Calculated properties

At the transition-state theory on HSE06-D3(BJ)//r2SCAN+rVV10 level, tris(methylcyclopentadienyl)yttrium adsorbed on a full inhibitor layer of (dimethylamino)trimethylsilane (bound by SiMe3(NMe2) + H* → SiC3H9* + C2H7N; 2.5 per nm²), less one molecule per cell, on a-HfO2 (6.7 OH/nm²) (surface cell area 1.19 nm², p = 10 Pa) (remark: not checked against measurements; one patch of a glass that a learned potential made; with estimated vibrations) shows a common logarithm of the fraction of sites occupied by the intact molecule at equilibrium at 250 °C, disregarding reactions of -3.2.

At the r2SCAN+rVV10 level, the reaction C6H9* + H2 → BuCCH + H* at a full inhibitor layer of 1-hexyne (bound by BuCCH → C6H9* + ½ H2; 5.6 per nm²) on bare (100) face of TiN (supercell area of 1.78 nm²) (remark: this method missed its lab check on layers' densities and losses) shows an activation barrier from the adsorbed state of 0.64 eV, an E_TS relative to the separated reactants of 0.30 eV, a reaction energy to the adsorbed products, relative to the separated reactants of 0.14 eV, a reaction energy from the separated reactants to the separated products of 1.56 eV, an E(separated products) − E(separated reactants), with the surface annealed of 1.07 eV and a product desorption energy of 1.42 eV.